crystal  case  functional  remark  result
clean Mo(110) surface  reaction [CH3S]* + MoO2Cl2 → Cl* + [CH3S]MoO2Cl at a full inhibitor layer of methanethiol (bound by MeSH → CH3S* + ½ H2; 7.8 per nm²), 1.54 nm² cell  r2SCAN+rVV10  an unconfirmed saddle  Bader charge of the reacting S atom at the transition state -0.40 e; Bader charge of the reacting Cl atom at the transition state -0.65 e
zinc-blende ZnS(110), with one H2S for each top Zn, a third of them split into SH and H  reaction S-H* + MoO2Cl2 → S-MoO2Cl* + HCl (first ligand exchange), 1.22 nm² cell  r2SCAN+rVV10  the reference surface relaxed to a lower form  Bader charge of the reacting S atom at the transition state -0.79 e; Bader charge of the reacting H atom at the transition state 0.33 e; Bader charge of the reacting Mo atom at the transition state 2.39 e; Bader charge of the reacting Cl atom at the transition state -0.55 e
bare TiN(100) slab  reaction C4H9S* + H2 → BuSH + H* at a full inhibitor layer of butanethiol (bound by BuSH → C4H9S* + ½ H2; 5.6 per nm²), 1.78 nm² cell  r2SCAN+rVV10  an unconfirmed saddle  Bader charge of the reacting S atom at the transition state -0.22 e
bare Ru(0001)  reaction BuSH → SBu* + H* (by S-H scission; BuSH = butanethiol), 1.01 nm² cell  r2SCAN+rVV10  -  Bader charge of the reacting S atom at the transition state -0.13 e; Bader charge of the reacting H atom at the transition state -0.02 e
amorphous Al2O3 surface bearing 7.2 OH groups per nm²  reaction [C2H5S]* + Mo(CO)6 → [C2H5S]Mo(CO)5* + CO at a full inhibitor layer of ethanethiol (bound by EtSH + OH* → C2H5S* + H2O; 4.5 per nm²), 1.11 nm² cell  r2SCAN+rVV10  one patch of a glass that a learned potential made; the slab has a lower form  Bader charge of the reacting S atom at the transition state -0.78 e; Bader charge of the reacting Mo atom at the transition state 1.43 e; Bader charge of the reacting C atom at the transition state 1.12 e
amorphous MoO3 surface bearing 4.1 OH groups per square nanometer, a model of the native oxide on Mo metal  reaction [C4H9S]* + MoCl5 → Cl* + [C4H9S]MoCl4 at a full inhibitor layer of butanethiol (bound by BuSH + OH* → C4H9S* + H2O; 4.1 per nm²), less one molecule per cell,, 1.46 nm² cell  r2SCAN+rVV10  one patch of a glass that a learned potential made  Bader charge of the reacting S atom at the transition state -0.43 e; Bader charge of the reacting Cl atom at the transition state -0.58 e
clean Co(0001) surface  reaction C4H9S* → C4H8 + SH* at a full inhibitor layer of butanethiol (bound by BuSH → C4H9S* + ½ H2; 6.1 per nm²), 1.47 nm² cell  r2SCAN+rVV10  -  Bader charge of the reacting S atom at the transition state -0.71 e; Bader charge of the reacting H atom at the transition state 0.18 e
amorphous HfO2 surface bearing 6.7 OH groups per nm²  reaction [C4H9S]* + Hf(MeCp)2Me(OMe) → Me* + [C4H9S]Hf(MeCp)2(OMe) (Hf(MeCp)2Me(OMe) = methoxo(methyl)bis(methylcyclopentadienyl)hafnium) at a full inhibitor layer of butanethiol (bound by BuSH + OH* → C4H9S* + H2O; 3.3 per nm²), less one molecule per cell,, 1.19 nm² cell  r2SCAN+rVV10  one patch of a glass that a learned potential made  Bader charge of the reacting S atom at the transition state -0.67 e; Bader charge of the reacting C atom at the transition state -0.54 e